Simulation summary

orthorhombic ScAl3AsS3 in #71 by PET-OMAD-S (machine-learned potential) (remark: doubtful: the cell and its end members may not have kept one structure) -> mixing enthalpy with respect to I4/mmm Sc4AsS3 and I4/mmm Al4AsS3 90.98 meV per atom